Calculated properties

Q: What does BEEF-vdW give for Sn_In in InPO4 (space group No. 141) (1 in 6) (remark: doubtful)?
A: The net magnetic moment of the simulation cell (spin only) is 0.109 Bohr magnetons and the largest on-site spin moment is 0.056 Bohr magnetons.

Task: estimate the DFT-PBEsol result for Cd4Zn3S4Se3 (space group No. 160).
Answer: calculated largest spacing between adjacent energy levels near the Fermi level 0.672 eV and calculated occupied-unoccupied gap 0.672 eV

Task: estimate the optB86b-vdW result for the (11-20) surface of ZrInSeS (space group R3m) (7.2 Å film) (remark: doubtful: it includes the strain energy of another functional's geometry).
Answer: surface formation energy 0.75 J/m²

Task: estimate the r2SCAN+D3(BJ) result for an isolated sheet of Sb4STe5 (space group No. 8) (1 layer).
Answer: formation energy from the elements -0.08 eV atom⁻¹

Q: What does GW (G0W0 from r2SCAN) give for Se substituting for Ta in Ba3SrTa2O9 (space group P-3m1) (1 in 4)?
A: The calculated largest spacing between adjacent energy levels near the Fermi level is 2.418 eV and the calculated occupied-unoccupied gap is 1.460 eV.

Task: estimate the DFT-PBEsol result for neutral Nb_Rh (site 4 of 4) in ScNb2Rh9 (space group No. 123) (48-atom cell).
Answer: density of states N(E) averaged over approximately EF ± 0.4 eV 0.752 states/eV per atom

Task: estimate the DFT-PBEsol result for Cs2TlAs (space group No. 38).
Answer: K0 14 GPa

Task: estimate the r2SCAN+SOC result for a Pd2InAl(110) slab (space group No. 123) (17.3 Å film).
Answer: density of states N(E) averaged over approximately EF ± 0.2 eV 0.322 states/eV per atom

Task: estimate the DFT-PBEsol result for a SrMgAu(001) slab (space group No. 62) (8.9 Å film).
Answer: density of states N(E) averaged over approximately EF ± 0.2 eV 0.686 states/eV per atom

Q: What does PET-OMAD-S+D3(BJ) (machine-learned potential) give for InPS3Se (space group No. 1)?
A: The K0 is 28 GPa.

Task: estimate the DFT (r2SCAN) result for Hf2Zr4PtAu3Ni2Al6 (space group No. 8).
Answer: ρ 9.477 g/cm³, mean nearest-neighbor separation 2.618 Å, length of lattice vector a 13.44 Å, unit-cell edge length b 7.962 Å, unit-cell parameter c 6.775 Å and β (conventional cell) 120.2 °

Task: estimate the PET-MAD-S 1.6+D3(BJ) (machine-learned potential) result for LiCdI3 (space group No. 12).
Answer: formation energy from the elements -1.17 eV atom⁻¹

Task: estimate the hybrid DFT (HSE06) result for a Fe2Pt2Pd5(100) slab (space group No. 12) (8.2 Å film).
Answer: calculated band gap Eg 0.00 eV

Q: What does DFT (LDA) give for neutral H_i in Ag2SnSb (space group No. 11) (32-atom cell)?
A: The density of states N(E) averaged over approximately EF ± 0.4 eV is 0.362 states/eV per atom.

Q: What does DFT-PBEsol give for Mo_Ti (6-fold site) in Ti2Ni (space group No. 227) (1 in 16)?
A: The substitution energy is 0.53 eV.

Q: What does hybrid DFT (HSE06) give for a NiAgZn4(100) slab (space group No. 12) (17.2 Å film) (remark: doubtful: it includes the strain energy of another functional's geometry)?
A: The surface formation energy is 0.89 J/m².

Q: What does hybrid DFT (HSE06) give for a double perovskite Sr2YSbO6(010) slab (11.7 Å film)?
A: The EA is 2.67 eV.

Q: What does DFT (LDA) give for a BaCaSb(001) slab (space group No. 129) (17.6 Å film)?
A: The work function φ is 0.59 eV.

Q: What does EV93 give for Li3PSSe3 (space group No. 8) (remark: doubtful)?
A: The CBM effective mass is 1.20 mₑ.

Task: estimate the hybrid DFT (HSE06) result for ScHfIr2 (space group No. 123).
Answer: calculated band gap Eg 0.00 eV

Task: estimate the rev-vdW-DF2 result for a Rh4PdAl5(110) slab (space group No. 123) (4.2 Å film).
Answer: work function φ 5.04 eV

Task: estimate the DFT-PBEsol result for Be_Co in Co2B (space group No. 140) (1 in 16).
Answer: substitution energy -0.37 eV

Task: estimate the hybrid DFT (HSE06) result for the (100) surface of TiSiO4 (space group P-421m) (6.6 Å film).
Answer: mean nearest-neighbor separation 1.755 Å, z_max − z_min of the slab's atomic positions 6.197 Å and shortest interatomic distance d_min 1.700 Å

Q: What does MS1 give for a Mg2STe(110) slab (space group No. 122) (8.6 Å film)?
A: The calculated band gap Eg is 3.24 eV.

Task: estimate the DFT (r2SCAN) result for Nb2W4C3N3 (space group No. 156).
Answer: formation energy from the elements -0.47 eV atom⁻¹

Q: What does DFT (r2SCAN) give for a Ba5Zn4Ga(110) slab (space group No. 123) (5.6 Å film)?
A: The mean nearest-neighbor separation is 3.256 Å, the z_max − z_min of the slab's atomic positions is 3.245 Å and the shortest interatomic distance d_min is 3.228 Å.

Q: What does r2SCAN+rVV10 give for Y4Ni3Bi8 (space group No. 115)?
A: The density of states N(E) averaged over approximately EF ± 0.4 eV is 0.538 states/eV per atom.

Q: What does MACE-MPA-0 (machine-learned potential) give for a NbRu3Ge2(110) slab (space group No. 123) (6.3 Å film)?
A: The surface formation energy is 1.64 J/m².

Task: estimate the r2SCAN+D3(BJ) result for In2GaTeSe2 (space group Cm).
Answer: formation energy from the elements -0.57 eV atom⁻¹

Q: What does hybrid DFT (HSE06) give for a PbCdSn2Te4(010) slab (space group No. 12) (4.4 Å film) (remark: doubtful: it includes the strain energy of another functional's geometry)?
A: The surface formation energy is 0.11 J/m².

Task: estimate the DFT (LDA) result for YSb15 (space group No. 160).
Answer: calculated occupied-unoccupied gap 0.000 eV

Q: What does rMS-RPBEl give for a (001) film of SrIrIn2 (about 8 Å thick, with Al for the outermost In) (remark: doubtful)?
A: The work function φ is 3.60 eV.